Simulation summary

At the transition-state theory on optB88-vdW//r2SCAN+rVV10 level, the reaction PhCOOH → C7H5O2* + H* (by O-H scission, opening one of the surface's Si-O bonds; PhCOOH = benzoic acid) on methylated amorphous SiO2 (a model of SiOCH), with 2.8 Si-CH3 and 1.4 OH per nm² (1.45 nm² cell, gas at 10 Pa) (remark: r2SCAN+rVV10 missed its lab check on sticking probabilities; one patch of a glass that a learned potential made; the slab may have a lower form; with estimated vibrations) shows a common logarithm of the forward reaction rate coefficient (per second, from the adsorbed state) at 250 °C of -4.0.

According to r2SCAN, an In atom (neighbours O at 2.07, 2.10, 2.14 and 2.14 Å; nearest metal In at 3.15 Å; 4.55 Å from the defect) at an O vacancy (charge +1; the missing O was bonded to 2 Ga and 1 Zn; nearest metals Zn at 1.8 Å, Ga at 1.8 Å, Ga at 2.8 Å, Ga at 3.7 Å and In at 3.9 Å) in amorphous InGaZnO4 with a low mass density of 5.24 g cm⁻³ (remark: a learned potential made the glass; this form is never the stable one in HSE06) has a s-orbital spin population in the atom's PAW sphere of 0.005 electrons, a p-orbital spin population in the atom's PAW sphere of 0.002 electrons and a local d spin magnetization in the PAW sphere of 0.000 electrons.

According to HSE06 on r2SCAN geometries, an O atom (bonded to 3 In and 1 Zn; 3.16 Å from the defect) at interstitial H (charge -1; as H on metal; nearest metals In at 1.9 Å, In at 2.3 Å, Zn at 2.6 Å, Zn at 2.9 Å and In at 3.2 Å) in amorphous oxide of In and Zn in the atomic ratio 5:1 (remark: such values missed their lab check; a learned potential made the glass; usually not the lowest form at this charge) has a ¹⁷O quadrupolar coupling constant C_Q of 1.59 MHz.

According to r2SCAN+rVV10, hexagonal layered AlN with the atomic layers fixed flat (no applied stress or strain) has an effective coordination number of Al of 4.7, an average length of bonds to Al of 1.945 Å, an effective coordination number of N of 4.7 and an average length of bonds to N of 1.945 Å.

At the rev-vdW-DF2 level, the reaction Ti(CH3CH(CH2)CH3)I3* + H* → TiI3* + CH3CH(CH3)CH3* on Al-terminated Al3Ti(110) (remark: this method missed its lab check; the path may rise further; only an estimate, as no saddle converged) shows an activation barrier with respect to the separately adsorbed reactants of 0.74 eV.

At the r2SCAN + defect scattering theory level, off-center N on the Si site in zirconium disilicide (ZrSi2) (Cmcm, orthorhombic) (Si (4c), 1NN: Si, 2.39 Å) (remark: not checked against measurements) shows a Tr(Δρ0)/(3c) (c → 0) of 29.0 μΩ cm per at.%, an a-axis residual resistivity per atomic percent in the dilute limit of 22.3 μΩ cm per at.%, a residual resistivity increase per at.% of defects along [010], dilute limit of 43.6 μΩ cm per at.% and a c-axis residual resistivity per atomic percent in the dilute limit of 21.0 μΩ cm per at.%.

At the rev-vdW-DF2 level, one antimony atom incorporated on the platinum sublattice of PtSi at 1.0 Å below the silicon-terminated (011) face (indexed with b < a < c, Sb off-site after relaxation) shows a height of the antimony atom over the uppermost atoms of the pristine surface of 0.61 Å, a Sb offset from the lattice site of 1.80 Å, a r(Sb–nearest Si) of 2.82 Å, a r(Sb–nearest Pt) of 2.83 Å, a Bader net atomic charge Q(Sb) of 0.35 e and a largest atomic displacement in the host lattice of 0.61 Å.

According to RPBE//r2SCAN+rVV10, the etch step (*Si)2(*SiH)SiH + H2O2(g) → (*Si)(*SiH)SiH(OH) + *Si(OH) (H2O2 breaking the Si-Si back bond) on H-terminated Si(100)-(2×1), one H per dimer atom (periodic surface cell, 1.18 nm² in area) (remark: not checked against measurements) has an adsorption energy before reaction (negative if bound) of 0.14 eV and a reaction energy ΔEr from the isolated reactants to the product of -3.15 eV.